Compound, Case, Theory, Remark, "O extraction energy from the stoichiometric interface (μO from O2 at 0 K, no correction applied) [eV per O removed]"
a shorted capacitor of polar (Pca21) HfO2 (001) between Ti-ended TiN(111) electrodes, "8 cation planes thick, rock-salt TiN strained to fit the film, abrupt single-domain model, polarization counted from cubic fluorite, with 1 O removed for each outermost cation at its top interface, polarized toward the top interface", LDA on r²SCAN+rVV10 geometries, not checked against measurements; an energy is sensitive to spin; includes any change in the interface's reconstruction, 5.76